Computed values

[BEEF-vdW] ordered Ba2.5Ca0.5Mg2 (101) (P4/mmm, #123), 16.7 Å thick: work function φ = 2.85 eV
[r2SCAN meta-GGA] TaNb2C2 (11-20) (R-3m, #166), 9.4 Å thick: work function φ = 3.40 eV
[HSE06 hybrid DFT] CaPb (110) (P4/mmm, #123), 20.1 Å thick: work function φ = 3.03 eV
[GGA-PBEsol] RhCu3Al6 (11-20) (P3m1, #156), 4.1 Å thick: work function φ = 4.69 eV